DFT results

Within transition-state theory on rev-vdW-DF2//r²SCAN+rVV10, the reaction O-[C3H9Si]* + Hf(NMe2)4 → O-Hf(NMe2)3* + [C3H9Si]NMe2 (Hf(NMe2)4 = tetrakis(dimethylamido)hafnium) at a full inhibitor layer of (dimethylamino)trimethylsilane (bound by SiMe3(NMe2) + H* → SiC3H9* + C2H7N; 3.9 per nm²) on a-Ta2O5 slab with 4.7 surface OH per nm² (1.27 nm² supercell, gas pressure 10 Pa) (remark: not checked against measurements; from a constrained structure, not a true saddle; one patch of a glass that a learned potential made; the slab has a lower form; with estimated vibrations) is found to have a kB T² d ln k/dT for the reaction from the adsorbed state at 250 °C of 3.52 eV, a lg(k/s⁻¹) for the reaction starting from the adsorbed state, 250 °C of -25.4 and a log10 γ (γ = reaction probability per collision) at 250 °C of -39.7.
The reaction SiMe3(NMe2) → SiC4H12N* + CH3* (SiMe3(NMe2) = (dimethylamino)trimethylsilane) on clean a-Al2O3 surface (1.11 nm² supercell, gas pressure 10 Pa) was studied in transition-state theory on ωB97M-V//r²SCAN+rVV10 (remark: r2SCAN+rVV10 missed its lab check on sticking probabilities; one patch of a glass that a learned potential made; with estimated vibrations), where its kB T² d ln k/dT for the reaction from the adsorbed state at 250 °C equals 0.95 eV, its lg(k/s⁻¹) for the reaction starting from the adsorbed state, 250 °C equals 2.9, its base-10 logarithm of the reverse rate coefficient in s⁻¹ at 250 °C equals -4.9 and its log10 γ (γ = reaction probability per collision) at 250 °C equals 0.0.
Within transition-state theory on HSE06-D3(BJ)//r²SCAN+rVV10, the reaction N-H* + SiH3(nBu) → N-SiH2(nBu)* + H2 (SiH3(nBu) = butylsilane) on amorphous Si3N4 with 4.3×10¹⁴ cm⁻² NH2 and 4.3×10¹⁴ cm⁻² NH (1.16 nm² supercell, gas pressure 10 Pa) (remark: r2SCAN+rVV10 missed its lab check on sticking probabilities; its edge-sharing tetrahedra may be unusually reactive; one patch of a glass that a learned potential made; the slab has a lower form) is found to have a kB T² d ln k/dT for the reaction from the adsorbed state at 250 °C of 1.40 eV, a lg(k/s⁻¹) for the reaction starting from the adsorbed state, 250 °C of -1.9, a base-10 logarithm of the reverse rate coefficient in s⁻¹ at 250 °C of -6.7 and a log10 γ (γ = reaction probability per collision) at 250 °C of -12.5.
Within transition-state theory on r²SCAN+rVV10, the reaction HfCl4 → HfCl3* + Cl* (opening one of the surface's Si-O bonds) on noncrystalline SiO2 with a surface Si-CH3 concentration of 4.1 per nm² (1.45 nm² supercell, gas pressure 10 Pa) (remark: this method missed its lab check on sticking probabilities; an unconfirmed saddle; may include the release of crowding strain; one patch of a glass that a learned potential made; the slab may have a lower form; with estimated vibrations) is found to have a kB T² d ln k/dT for the reaction from the adsorbed state at 250 °C of 1.96 eV, a log10 of the attempt frequency for reaction from the adsorbed state in s⁻¹ at 250 °C of 13.2, a lg(k/s⁻¹) for the reaction starting from the adsorbed state, 250 °C of -5.8, a base-10 logarithm of the reverse rate coefficient in s⁻¹ at 250 °C of -9.6 and a log10 γ (γ = reaction probability per collision) at 250 °C of -14.5.
The reaction BCl3 → BCl2* + Cl* (opening one of the surface's Si-Si bonds) on Si(100) (2×1) reconstructed surface with every dimer atom capped by one Cl (1.18 nm² supercell, gas pressure 10 Pa) was studied in transition-state theory on r²SCAN+rVV10 (remark: this method missed its lab check on sticking probabilities), where its kB T² d ln k/dT for the reaction from the adsorbed state at 250 °C equals 2.92 eV, its log10 of the attempt frequency for reaction from the adsorbed state in s⁻¹ at 250 °C equals 10.7, its lg(k/s⁻¹) for the reaction starting from the adsorbed state, 250 °C equals -17.4, its base-10 logarithm of the reverse rate coefficient in s⁻¹ at 250 °C equals 2.3 and its log10 of the forward rate per site in s⁻¹ at 250 °C, ignoring the reverse reaction equals -27.1.
Within transition-state theory on optB88-vdW//r²SCAN+rVV10, the reaction SiMe2(C2H4CF3)(NMe2) → C7H15F3NSi* + H* (by C-H scission; SiMe2(C2H4CF3)(NMe2) = (dimethylamino)dimethyl(3,3,3-trifluoropropyl)silane) on clean (111) surface of copper (0.88 nm² supercell, gas pressure 10 Pa) (remark: r2SCAN+rVV10 missed its lab check on sticking probabilities; crowded by its periodic images) is found to have a kB T² d ln k/dT for the reaction from the adsorbed state at 250 °C of 0.84 eV, a lg(k/s⁻¹) for the reaction starting from the adsorbed state, 250 °C of 5.3, a base-10 logarithm of the reverse rate coefficient in s⁻¹ at 250 °C of 11.3 and a log10 γ (γ = reaction probability per collision) at 250 °C of -4.8.
Within transition-state theory on r²SCAN+rVV10, the reaction Ru(cymene)(chd) → Ru(cymene)* + chd (with one of the surface's OH pulled off it and onto the Ru in the product's settled form; Ru(cymene)(chd) = (1,3-cyclohexadiene)(p-cymene)ruthenium) on Cu2O(100) with 5.6×10¹⁴ cm⁻² bridging OH (copper native oxide model) (1.43 nm² supercell, gas pressure 10 Pa) (remark: this method missed its lab check on sticking probabilities; a higher saddle may lie on the way; a lower path may exist; crowded by its periodic images; the saddle may be that of another motion; with estimated vibrations) is found to have a kB T² d ln k/dT for the reaction from the adsorbed state at 250 °C of 2.52 eV, a log10 of the attempt frequency for reaction from the adsorbed state in s⁻¹ at 250 °C of 11.2 and a lg(k/s⁻¹) for the reaction starting from the adsorbed state, 250 °C of -13.0.
The reaction NH2* + aniline → NHPh* + NH3 on aminated monoclinic HfO2(001), with 3.8 bridging NH2 and 3.8 bridging OH per nm² (1.06 nm² cell, gas at 10 Pa) was studied in transition-state theory on ωB97M-V//r²SCAN+rVV10 (remark: r2SCAN+rVV10 missed its lab check on sticking probabilities; the slab has a lower form), where its kB T² d ln k/dT for the reaction from the adsorbed state at 250 °C equals 0.95 eV, its lg(k/s⁻¹) for the reaction starting from the adsorbed state, 250 °C equals 3.8, its base-10 logarithm of the reverse rate coefficient in s⁻¹ at 250 °C equals 11.8 and its log10 γ (γ = reaction probability per collision) at 250 °C equals -4.5.